Relaxed structures from a DFT study of interstitial O near the interface of amorphous Al2O3 on β-Ga2O3(-201)

They can include metastable forms and reference structures, such as a clean host or a free molecule. Learned potentials proposed many of the starting structures, and made any amorphous part.

A periodic cell (Al48Ga60O163), relaxed in r2SCAN:
271
Lattice="10.5862 0 0 0.3246 10.5813 0 0 0 25.3893" pbc="T T T"
Al 0.451 9.935 0.023
Ga 5.956 8.673 0.12
Ga 3.664 6.654 0.215
Ga 9.863 2.248 0.345
Ga 7.81 0.138 0.406
Ga 1.671 4.233 0.44
O 3.359 4.852 0.823
O 5.432 6.933 0.783
O 7.589 9.071 1.033
O 0.965 2.67 1.085
O 0.385 5.515 1.073
O 4.75 9.943 1.098
O 9.573 0.461 1.172
O 3.862 1.905 1.23
O 6.185 4.017 1.157
O 8.373 6.129 1.158
O 6.635 1.425 1.258
O 2.593 7.686 1.281
O 10.471 8.483 1.305
O 1.831 10.42 1.307
O 8.783 3.381 1.393
Ga 6.431 5.871 2.021
Ga 4.319 3.75 2.073
Ga 2.054 1.589 2.223
Ga 1.019 7.179 2.239
Ga 8.669 8.011 2.178
Ga 3.194 9.268 2.161
Ga 5.046 0.773 2.407
Ga 7.249 2.885 2.473
Ga 9.351 4.939 2.474
Ga 10.818 10.095 2.621
O 4.914 5.294 3.131
O 2.743 3.2 3.16
O 7.098 7.348 3.15
O 3.289 0.373 3.286
O 5.477 2.513 3.308
O 9.871 6.702 3.259
O 7.638 4.625 3.353
O 2.05 6.023 3.418
O 4.266 8.177 3.415
O 1.467 8.82 3.405
O 9.236 9.428 3.448
O 0.594 1.065 3.465
O 6.432 10.24 3.502
O 8.3 1.753 3.59
O 10.491 3.915 3.559
Ga 1.628 4.351 4.046
Ga 3.76 6.487 3.951
Ga 5.966 8.52 4.013
Ga 7.774 0.085 4.141
Ga 9.985 2.249 4.144
Ga 3.138 0.521 5.144
Ga 9.723 6.866 5.13
Ga 5.333 2.636 5.15
Ga 7.511 4.761 5.203
Ga 1.349 8.938 5.246
O 4.85 0.947 5.688
O 7.022 3.072 5.74
O 9.219 5.191 5.722
O 0.818 7.263 5.741
O 3.034 9.428 5.749
O 1.947 1.718 5.864
O 4.196 3.819 5.947
O 1.447 4.498 5.912
O 6.363 5.973 5.913
O 3.63 6.602 5.859
O 8.57 8.033 5.944
O 5.833 8.702 5.896
O 7.657 0.236 5.978
O 9.805 2.38 5.988
O 10.744 10.148 5.96
Ga 2.569 3.248 6.895
Ga 4.806 5.402 6.922
Ga 4.063 8.348 6.948
Ga 6.22 10.442 6.934
Ga 0.451 1.115 6.965
Ga 8.073 2.005 6.993
Ga 10.212 4.136 6.996
Ga 1.859 6.221 6.972
Ga 7.025 7.464 6.967
Ga 9.198 9.565 6.979
O 6.495 1.421 7.949
O 9.279 0.757 7.999
O 3.563 2.099 8.007
O 0.842 2.893 7.965
O 8.666 3.546 8.027
O 3.078 5.006 7.987
O 0.303 5.641 8.002
O 5.253 7.123 7.975
O 2.496 7.766 7.954
O 7.436 9.218 7.984
O 4.688 9.881 7.98
O 1.489 0.029 8.18
O 5.858 4.34 8.163
O 8.044 6.386 8.22
O 10.233 8.495 8.209
Ga 5.251 2.648 8.405
Ga 3.176 0.468 8.759
Ga 9.733 6.826 8.803
Ga 1.34 8.935 8.77
Ga 7.526 4.728 8.863
Ga 0.723 3.06 9.827
Ga 7.357 9.368 9.847
Ga 9.25 0.877 9.863
Ga 3.011 5.122 9.872
Ga 5.188 7.242 9.852
O 4.661 2.651 10.184
O 0.357 1.343 10.381
O 2.371 3.501 10.441
O 6.876 7.697 10.428
O 9.055 9.787 10.412
O 4.708 5.574 10.451
O 5.904 0.019 10.62
O 3.071 0.584 10.615
O 10.204 4.266 10.644
O 4.035 8.444 10.618
O 1.26 9.078 10.628
O 5.941 2.998 10.709
O 7.552 4.966 10.714
O 1.864 6.341 10.665
O 9.697 7.002 10.666
O 8.208 2.061 10.764
Ga 1.366 0.264 11.622
Ga 4.663 10.006 11.602
Ga 6.604 1.478 11.686
Ga 3.436 2.425 11.68
Ga 8.712 3.684 11.73
Ga 0.3 5.769 11.691
Ga 7.941 6.653 11.712
Ga 2.483 7.876 11.657
Ga 10.111 8.734 11.668
Ga 5.777 4.606 11.818
O 4.158 3.956 12.629
O 10.728 10.291 12.626
O 4.772 1.239 12.66
O 1.99 1.784 12.688
O 6.369 6.139 12.75
O 8.563 8.183 12.679
O 2.902 9.612 12.671
O 7.057 3.382 12.84
O 9.178 5.447 12.807
O 0.721 7.546 12.788
O 5.707 8.958 12.835
O 7.565 0.44 12.907
O 9.775 2.607 12.898
O 1.344 4.692 12.871
O 3.498 6.856 12.946
Ga 9.272 0.922 13.369
Ga 0.869 3.027 13.441
Ga 7.399 9.34 13.442
Ga 3.015 5.162 13.459
Ga 5.173 7.329 13.481
Al 2.824 9.764 14.439
Al 4.706 1.249 14.481
Al 6.956 3.404 14.608
Al 9.182 5.52 14.624
Al 0.601 7.661 14.602
O 4.486 10.195 14.929
O 6.327 1.776 15.01
O 8.609 3.905 15.143
O 0.234 5.996 15.133
O 1.329 0.277 15.156
O 9.123 1.002 15.206
O 5.705 4.555 15.229
O 2.202 8.262 15.16
O 3.568 2.334 15.346
O 0.8 2.961 15.268
O 2.932 5.072 15.268
O 8.046 6.703 15.332
O 5.356 7.406 15.323
O 7.293 9.499 15.275
O 10.023 8.773 15.404
Al 6.461 6.108 15.941
Al 1.908 1.739 16.023
Al 7.339 0.687 16.121
Al 4.105 3.917 16.104
Al 9.684 2.755 16.248
Al 5.593 9.079 16.174
Al 10.531 10.373 16.187
Al 8.494 8.31 16.439
Al 1.393 5.164 16.45
Al 2.372 8.326 16.965
O 5.682 0.14 17.079
O 0.135 1.392 17.145
O 7.993 2.265 17.082
O 10.511 4.198 17.214
O 8.752 10.208 17.244
O 6.769 8.081 17.344
O 3.978 9.074 17.255
O 2.68 4.176 17.426
O 6.954 5.261 17.406
O 1.545 6.795 17.354
O 1.075 9.475 17.458
O 2.641 1.059 17.559
O 5.121 3.52 17.678
O 9.341 7.201 17.712
Al 4.126 0.159 17.923
Al 6.996 3.413 18.109
Al 1.111 0.444 18.295
Al 8.237 5.952 18.37
Al 3.829 4.113 18.729
Al 0.357 7.428 18.698
Al 7.805 0.543 18.82
Al 10.236 4.114 18.938
O 8.483 4.261 19.001
Al 6.638 8.272 19.116
O 6.639 1.919 19.183
O 10.723 5.755 19.568
O 2.114 7.912 19.635
O 4.383 0.444 19.675
O 4.184 5.561 19.667
O 7.497 6.81 19.725
O 4.932 8.339 19.715
O 7.554 9.636 19.707
O 9.153 0.691 19.896
O 0.476 2.875 19.87
O 10.313 8.591 19.926
O 1.182 0.179 19.964
O 3.498 2.938 20.008
Al 3.617 7.175 20.118
Al 5.227 2.065 20.287
Al 1.952 3.067 20.83
Al 4.418 9.711 20.799
Al 10.535 1.278 20.906
Al 1.239 9.11 20.856
Al 9.064 9.606 20.866
O 5.822 3.72 20.979
Al 5.036 5.298 21.345
Al 0.336 5.822 21.315
Al 7.994 6.495 21.397
O 1.673 4.658 21.68
O 9.248 5.238 21.843
O 4.092 6.861 21.805
O 2.92 9.428 21.775
O 8.649 8.033 21.928
O 10.607 10.242 21.926
O 5.4 1.475 21.985
O 1.579 1.823 21.964
O 0.91 7.325 22.009
O 6.414 6.239 22.076
O 5.55 9.314 22.087
O 9.499 2.211 22.24
O 8.146 10.551 22.316
Al 6.163 0.067 22.748
Al 5.612 3.136 22.769
O 4.295 4.41 22.775
Al 5.485 7.64 22.827
Al 8.894 3.736 22.898
Al 9.26 0.645 23.212
Al 2.653 4.755 23.18
O 7.197 3.707 23.498
Al 3.101 9.408 23.563
Al 1.735 1.715 23.686
Al 0.976 7.369 23.74
Al 8.623 8.284 23.676
O 6.915 7.955 23.997
O 3.053 0.528 24.106
O 2.06 3.402 24.158
O 2.192 6.13 24.221
O 9.862 7.035 24.243
O 4.267 8.158 24.192
O 1.522 8.95 24.266
O 0.232 1.023 24.362
O 5.273 2.419 24.413
O 9.757 4.141 24.412
O 9.406 9.722 24.401
O 6.2 10.495 24.504
O 8.251 1.665 24.673
Al 4.489 0.973 25.142
Al 6.822 2.884 25.15
Al 9.574 5.652 25.297

A periodic cell (Al48Ga60O163), relaxed in r2SCAN:
271
Lattice="10.5862 0 0 0.3246 10.5813 0 0 0 25.3893" pbc="T T T"
Al 0.464 9.929 0.017
Ga 5.974 8.672 0.123
Ga 3.693 6.642 0.208
Ga 9.882 2.248 0.338
Ga 7.831 0.138 0.408
Ga 1.698 4.225 0.439
O 3.387 4.843 0.818
O 5.459 6.928 0.782
O 7.613 9.067 1.026
O 0.99 2.661 1.076
O 0.411 5.51 1.057
O 8.399 6.131 1.149
O 4.77 9.938 1.091
O 9.596 0.46 1.17
O 3.882 1.899 1.226
O 6.208 4.014 1.154
O 6.654 1.427 1.252
O 2.623 7.678 1.265
O 10.503 8.482 1.286
O 1.857 10.415 1.291
O 8.813 3.385 1.389
Ga 6.464 5.871 2.022
Ga 4.348 3.749 2.084
Ga 2.09 1.583 2.206
Ga 1.055 7.166 2.22
Ga 8.705 8.007 2.159
Ga 3.224 9.257 2.15
Ga 5.074 0.779 2.406
Ga 7.271 2.895 2.474
Ga 9.389 4.941 2.466
Ga 10.861 10.09 2.61
O 4.95 5.293 3.132
O 7.138 7.346 3.149
O 2.776 3.191 3.157
O 9.916 6.711 3.23
O 3.32 0.361 3.273
O 5.503 2.512 3.316
O 7.675 4.637 3.341
O 2.09 6.016 3.418
O 4.301 8.167 3.409
O 1.516 8.807 3.376
O 9.279 9.418 3.433
O 0.653 1.054 3.465
O 8.345 1.744 3.547
O 10.546 3.917 3.529
O 6.465 10.23 3.477
Ga 3.798 6.479 3.963
Ga 6 8.516 4.007
Ga 7.808 0.082 4.1
Ga 10.027 2.25 4.09
Ga 1.676 4.343 4.06
Ga 3.196 0.504 5.126
Ga 9.775 6.887 5.098
Ga 5.376 2.632 5.183
Ga 7.581 4.769 5.2
Ga 1.425 8.915 5.214
O 4.897 0.929 5.656
O 7.09 3.065 5.659
O 9.302 5.209 5.656
O 0.872 7.256 5.724
O 3.095 9.413 5.737
O 7.706 0.224 5.931
O 9.911 2.372 5.929
O 1.517 4.473 5.927
O 3.685 6.589 5.871
O 8.619 8.026 5.947
O 5.879 8.689 5.893
O 10.835 10.127 5.912
O 2.097 1.709 5.963
O 4.242 3.826 5.959
O 6.429 5.945 5.963
Ga 0.528 1.111 6.913
Ga 8.118 2.017 6.91
Ga 10.326 4.148 6.92
Ga 4.115 8.336 6.939
Ga 9.261 9.568 6.916
Ga 6.255 10.452 6.912
Ga 2.703 3.238 7.003
Ga 4.884 5.354 6.97
Ga 1.92 6.223 6.953
Ga 7.073 7.467 6.986
O 6.508 1.442 7.836
O 8.729 3.626 7.815
O 9.372 0.725 7.852
O 0.915 2.901 7.985
O 3.12 5.019 7.992
O 0.362 5.658 7.997
O 5.287 7.114 7.98
O 2.54 7.772 7.956
O 7.467 9.235 7.977
O 4.723 9.883 7.975
O 1.544 0.065 8.21
O 3.754 2.191 8.241
O 5.923 4.294 8.245
O 8.089 6.396 8.248
O 10.276 8.528 8.213
Ga 3.246 0.506 8.758
Ga 5.472 2.599 8.815
Ga 7.63 4.692 8.832
Ga 9.784 6.847 8.786
Ga 1.394 8.955 8.761
Ga 9.29 0.833 9.682
O 8.013 2.208 9.697
Ga 0.736 3.092 9.842
Ga 5.164 7.266 9.844
Ga 7.315 9.426 9.834
Ga 2.976 5.168 9.858
O 0.275 1.394 10.407
O 2.448 3.496 10.4
O 4.663 5.604 10.442
O 6.844 7.742 10.414
O 9.011 9.861 10.412
O 5.842 0.041 10.643
O 3.104 0.657 10.63
O 3.986 8.456 10.609
O 1.235 9.121 10.626
O 5.299 2.779 10.69
O 10.172 4.269 10.669
O 7.472 4.903 10.707
O 1.818 6.368 10.653
O 9.655 7.02 10.663
O 8.047 2.121 11.142
Ga 1.328 0.313 11.627
Ga 3.49 2.452 11.65
Ga 4.609 9.988 11.62
Ga 5.682 4.561 11.738
Ga 0.26 5.807 11.682
Ga 7.858 6.688 11.688
Ga 2.435 7.901 11.662
Ga 10.064 8.774 11.66
Ga 6.348 1.537 11.823
Ga 8.662 3.81 11.864
O 1.958 1.842 12.636
O 10.673 10.329 12.624
O 4.085 3.993 12.662
O 6.298 6.132 12.692
O 8.507 8.213 12.657
O 2.85 9.639 12.669
O 4.673 1.21 12.767
O 9.094 5.481 12.822
O 0.666 7.569 12.783
O 6.855 3.407 12.865
O 1.276 4.721 12.868
O 5.651 8.949 12.85
O 7.46 0.469 12.954
O 9.708 2.652 12.959
O 3.436 6.882 12.956
Ga 9.187 0.945 13.356
Ga 0.835 3.04 13.438
Ga 2.944 5.19 13.473
Ga 5.131 7.305 13.482
Ga 7.341 9.352 13.454
Al 2.766 9.769 14.442
Al 4.634 1.248 14.574
Al 6.836 3.448 14.64
Al 0.541 7.672 14.602
Al 9.105 5.541 14.651
O 4.418 10.185 14.965
O 1.274 0.29 15.149
O 6.254 1.808 15.059
O 8.513 3.926 15.136
O 10.749 6.01 15.133
O 9.066 1.013 15.206
O 2.14 8.271 15.163
O 0.743 2.974 15.267
O 5.615 4.607 15.274
O 2.847 5.083 15.281
O 7.976 6.727 15.343
O 5.291 7.418 15.326
O 7.234 9.505 15.29
O 3.495 2.351 15.388
O 9.963 8.785 15.398
Al 1.834 1.747 16.043
Al 6.398 6.151 15.998
Al 7.289 0.7 16.131
Al 4.033 3.943 16.129
Al 9.619 2.762 16.235
Al 5.529 9.084 16.183
Al 10.482 10.384 16.176
Al 8.441 8.323 16.444
Al 1.333 5.175 16.456
Al 2.318 8.332 16.971
O 5.619 0.141 17.084
O 0.091 1.402 17.14
O 7.955 2.276 17.089
O 10.452 4.206 17.209
O 8.7 10.214 17.248
O 6.71 8.063 17.346
O 3.923 9.068 17.277
O 6.923 5.26 17.426
O 1.484 6.804 17.35
O 2.634 4.204 17.453
O 1.017 9.482 17.453
O 2.584 1.056 17.569
O 5.079 3.521 17.692
O 9.293 7.208 17.715
Al 4.068 0.156 17.939
Al 6.957 3.415 18.124
Al 1.052 0.443 18.301
Al 8.212 5.945 18.386
Al 3.797 4.122 18.746
Al 0.315 7.426 18.698
Al 7.779 0.541 18.832
Al 10.203 4.106 18.94
O 8.451 4.255 19.017
Al 6.61 8.268 19.125
O 6.612 1.912 19.186
O 10.688 5.751 19.566
O 2.09 7.907 19.63
O 4.351 0.448 19.684
O 4.166 5.568 19.673
O 7.473 6.81 19.735
O 4.909 8.343 19.721
O 7.532 9.631 19.711
O 9.14 0.686 19.889
O 0.457 2.869 19.864
O 10.289 8.587 19.929
O 1.162 0.169 19.966
O 3.476 2.941 20.017
Al 3.594 7.18 20.126
Al 5.2 2.066 20.29
Al 1.928 3.064 20.83
Al 4.403 9.713 20.807
Al 10.521 1.269 20.909
Al 1.221 9.101 20.859
Al 9.047 9.602 20.871
O 5.808 3.721 20.972
Al 5.024 5.3 21.346
Al 0.32 5.822 21.313
Al 7.982 6.493 21.404
O 1.657 4.657 21.675
O 9.236 5.236 21.843
O 4.082 6.862 21.81
O 2.907 9.42 21.775
O 8.64 8.03 21.931
O 10.594 10.236 21.925
O 5.39 1.474 21.984
O 1.566 1.816 21.96
O 0.903 7.324 22.003
O 6.403 6.234 22.084
O 5.539 9.314 22.09
O 9.491 2.205 22.234
O 8.139 10.553 22.311
Al 6.158 0.067 22.746
Al 5.608 3.135 22.768
O 4.29 4.408 22.773
Al 5.482 7.639 22.831
Al 8.891 3.73 22.895
Al 9.256 0.642 23.214
Al 2.647 4.752 23.172
O 7.196 3.701 23.493
Al 3.106 9.4 23.563
Al 1.741 1.708 23.682
Al 0.982 7.363 23.737
Al 8.627 8.279 23.68
O 6.918 7.954 23.994
O 3.061 0.522 24.1
O 2.067 3.395 24.15
O 2.196 6.124 24.214
O 9.868 7.03 24.236
O 4.271 8.148 24.193
O 1.527 8.945 24.257
O 0.238 1.018 24.354
O 5.276 2.415 24.41
O 9.765 4.134 24.4
O 9.411 9.72 24.397
O 6.209 10.493 24.501
O 8.263 1.663 24.669
Al 4.497 0.964 25.138
Al 6.827 2.874 25.148
Al 9.591 5.643 25.288

A periodic cell (Al48Ga60O163), relaxed in r2SCAN:
271
Lattice="10.5862 0 0 0.3246 10.5813 0 0 0 25.3893" pbc="T T T"
Al 0.465 9.947 0.023
Ga 5.98 8.695 0.125
Ga 3.687 6.678 0.209
Ga 9.887 2.273 0.336
Ga 7.838 0.16 0.414
Ga 1.695 4.256 0.428
O 3.385 4.875 0.809
O 5.455 6.96 0.788
O 7.613 9.095 1.032
O 0.993 2.692 1.08
O 6.216 4.037 1.143
O 0.402 5.532 1.066
O 4.769 9.97 1.097
O 9.6 0.487 1.173
O 3.885 1.928 1.227
O 8.396 6.153 1.157
O 6.662 1.451 1.254
O 2.621 7.71 1.282
O 10.498 8.509 1.303
O 1.857 10.447 1.307
O 8.83 3.408 1.403
Ga 6.474 5.903 2.016
Ga 4.352 3.782 2.065
Ga 2.089 1.624 2.221
Ga 1.047 7.207 2.237
Ga 8.703 8.045 2.178
Ga 3.221 9.298 2.162
Ga 5.08 0.809 2.405
Ga 7.288 2.921 2.466
Ga 9.396 4.969 2.473
Ga 10.857 10.136 2.622
O 4.948 5.326 3.118
O 7.135 7.388 3.144
O 2.779 3.233 3.158
O 3.329 0.412 3.29
O 5.516 2.551 3.302
O 7.676 4.666 3.342
O 9.908 6.739 3.254
O 2.081 6.051 3.413
O 4.304 8.216 3.408
O 1.504 8.855 3.403
O 9.275 9.468 3.445
O 0.641 1.101 3.479
O 6.469 10.28 3.498
O 8.341 1.789 3.587
O 10.534 3.953 3.567
Ga 3.792 6.525 3.926
Ga 6.004 8.558 4.011
Ga 7.81 0.122 4.14
Ga 10.023 2.287 4.143
Ga 1.673 4.38 4.062
Ga 3.204 0.575 5.146
Ga 5.393 2.696 5.144
Ga 9.772 6.918 5.128
Ga 7.56 4.83 5.193
Ga 1.401 8.988 5.245
O 4.907 1.016 5.703
O 7.089 3.13 5.717
O 9.271 5.245 5.722
O 0.868 7.313 5.738
O 3.085 9.483 5.742
O 6.414 6.09 5.828
O 3.661 6.657 5.837
O 2.058 1.768 5.934
O 4.248 3.876 5.937
O 1.502 4.531 5.927
O 8.632 8.11 5.927
O 5.877 8.785 5.89
O 7.713 0.295 5.978
O 9.884 2.425 5.991
O 10.819 10.208 5.976
Ga 4.862 5.498 6.849
Ga 7.077 7.547 6.934
Ga 4.112 8.434 6.947
Ga 6.278 10.521 6.949
Ga 0.531 1.168 6.99
Ga 8.146 2.065 6.976
Ga 2.666 3.305 6.952
Ga 10.294 4.183 6.99
Ga 1.914 6.276 6.967
Ga 9.259 9.629 6.979
O 6.57 1.502 7.948
O 5.294 7.206 7.941
O 2.55 7.828 7.949
O 9.331 0.807 7.997
O 0.923 2.932 7.992
O 8.741 3.606 8.014
O 5.994 4.49 7.99
O 3.129 5.057 7.983
O 0.366 5.695 8
O 7.484 9.273 7.982
O 4.743 9.963 7.987
O 1.582 0.11 8.219
O 3.711 2.238 8.164
O 8.123 6.482 8.176
O 10.304 8.565 8.207
Ga 5.413 2.812 8.409
Ga 3.277 0.563 8.814
Ga 7.614 4.832 8.798
Ga 9.809 6.896 8.787
Ga 1.411 9.009 8.778
Ga 5.162 7.329 9.81
Ga 9.195 0.907 9.855
Ga 0.804 3.034 9.86
Ga 3.014 5.13 9.867
Ga 7.385 9.317 9.853
O 5.461 3.429 10.185
O 0.301 1.35 10.413
O 2.507 3.443 10.417
O 6.878 7.643 10.396
O 9.064 9.797 10.411
O 4.643 5.721 10.472
O 8.012 2.071 10.647
O 10.214 4.214 10.631
O 3.982 8.465 10.618
O 1.249 9.069 10.636
O 3.056 0.575 10.661
O 5.071 2.147 10.677
O 7.534 4.952 10.663
O 1.828 6.309 10.664
O 9.686 6.991 10.652
O 6.23 10.415 10.724
Ga 1.336 0.237 11.627
Ga 8.645 3.636 11.633
Ga 6.523 1.402 11.696
Ga 5.695 4.634 11.72
Ga 0.259 5.743 11.678
Ga 7.91 6.624 11.703
Ga 2.457 7.839 11.662
Ga 10.093 8.714 11.666
Ga 4.623 9.948 11.687
Ga 3.457 2.342 11.756
O 4.136 3.932 12.615
O 10.704 10.258 12.641
O 1.922 1.771 12.681
O 6.869 3.267 12.684
O 8.531 8.156 12.661
O 2.852 9.559 12.696
O 4.668 1.056 12.806
O 9.671 2.563 12.84
O 1.292 4.647 12.848
O 9.121 5.394 12.773
O 6.351 6.069 12.753
O 0.681 7.507 12.789
O 7.533 0.4 12.906
O 5.664 8.859 12.886
O 3.455 6.807 12.962
Ga 9.234 0.872 13.375
Ga 0.771 2.994 13.406
Ga 2.962 5.107 13.448
Ga 7.355 9.296 13.438
Ga 5.137 7.236 13.514
Al 6.857 3.344 14.497
Al 2.77 9.691 14.459
Al 4.655 1.137 14.585
Al 9.121 5.464 14.595
Al 0.55 7.61 14.605
O 6.288 1.729 15.007
O 4.422 10.084 14.998
O 8.511 3.841 15.064
O 10.759 5.94 15.118
O 1.274 0.21 15.162
O 9.081 0.962 15.206
O 0.713 2.889 15.232
O 5.647 4.49 15.196
O 2.15 8.196 15.182
O 2.865 4.998 15.255
O 7.997 6.647 15.32
O 7.252 9.452 15.277
O 3.509 2.267 15.376
O 5.312 7.322 15.358
O 9.973 8.727 15.402
Al 6.424 6.016 15.918
Al 1.832 1.684 16.021
Al 7.299 0.646 16.122
Al 4.046 3.86 16.103
Al 9.622 2.703 16.223
Al 5.544 9.01 16.198
Al 10.487 10.323 16.188
Al 1.342 5.128 16.448
Al 8.443 8.27 16.433
Al 2.331 8.276 16.988
O 5.626 0.11 17.065
O 0.101 1.349 17.137
O 7.967 2.224 17.089
O 10.458 4.152 17.189
O 8.716 10.178 17.244
O 3.937 9.01 17.3
O 2.636 4.153 17.435
O 6.919 5.217 17.4
O 1.49 6.75 17.354
O 6.743 8.066 17.361
O 1.021 9.422 17.47
O 2.591 1.003 17.555
O 5.081 3.492 17.666
O 9.296 7.169 17.707
Al 4.079 0.115 17.93
Al 6.963 3.382 18.098
Al 1.065 0.397 18.296
Al 8.193 5.923 18.37
Al 3.803 4.105 18.725
Al 0.31 7.407 18.687
Al 7.792 0.534 18.818
Al 10.204 4.088 18.924
O 8.451 4.236 18.997
Al 6.626 8.262 19.129
O 6.612 1.897 19.177
O 10.692 5.732 19.558
O 2.098 7.89 19.624
O 4.357 0.43 19.675
O 4.173 5.553 19.659
O 7.475 6.791 19.731
O 4.924 8.328 19.73
O 7.54 9.629 19.715
O 9.145 0.679 19.888
O 0.46 2.861 19.862
O 10.29 8.569 19.926
O 1.165 0.152 19.966
O 3.482 2.93 20.005
Al 3.605 7.165 20.116
Al 5.202 2.053 20.281
Al 1.934 3.062 20.821
Al 4.404 9.702 20.805
Al 10.528 1.264 20.903
Al 1.223 9.083 20.855
Al 9.051 9.599 20.867
O 5.812 3.712 20.967
Al 5.03 5.291 21.337
Al 0.324 5.816 21.303
Al 7.985 6.489 21.403
O 1.664 4.656 21.667
O 9.241 5.235 21.842
O 4.082 6.849 21.804
O 2.907 9.413 21.775
O 8.637 8.03 21.929
O 10.594 10.232 21.924
O 5.389 1.468 21.979
O 1.573 1.815 21.956
O 0.901 7.322 22
O 6.405 6.233 22.084
O 5.536 9.311 22.096
O 9.496 2.206 22.233
O 8.14 10.549 22.32
Al 6.156 0.065 22.746
Al 5.608 3.131 22.758
O 4.291 4.404 22.765
Al 5.48 7.635 22.831
Al 8.893 3.732 22.894
Al 9.26 0.646 23.212
Al 2.651 4.762 23.165
O 7.194 3.704 23.485
Al 3.101 9.407 23.561
Al 1.742 1.72 23.678
Al 0.974 7.371 23.733
Al 8.623 8.295 23.677
O 6.915 7.963 23.996
O 3.057 0.529 24.101
O 2.066 3.408 24.147
O 2.184 6.13 24.214
O 9.862 7.043 24.238
O 4.261 8.15 24.192
O 1.523 8.952 24.263
O 0.241 1.03 24.357
O 5.273 2.42 24.405
O 9.76 4.145 24.406
O 9.413 9.732 24.404
O 6.202 10.501 24.502
O 8.265 1.681 24.672
Al 4.49 0.975 25.14
Al 6.821 2.886 25.14
Al 9.583 5.658 25.293
